compound  symmetry  case  method  remark  result
Fe3Ni4  #71  -  r2SCAN  -  calculated bandgap energy 0.00 eV
YPt2Si  #62  (100) surface, 10.9 Å film  LDA  doubtful: it includes the strain energy of another functional's geometry  surface energy 2.13 J/m^2